Computed values

zeta-dimanganese nitride (space group Pbcn) by HSE03 (remark: doubtful: it relaxed to a cell whose proportions differ from the given one's by over 8%) => average DOS within approximately ±0.4 eV of the Fermi level 0.152 states/eV per atom, spin polarisation near the Fermi level -62.96 %, maximum local spin moment 4.118 μB; vs experiment: ordered moment = 1.6 μB (orthorhombic, for Mn, 120 K)
C2H3N (ethanenitrile) (space group P21/c), P = 1.5 GPa by r2SCAN+D4 => calculated E_g 6.8 eV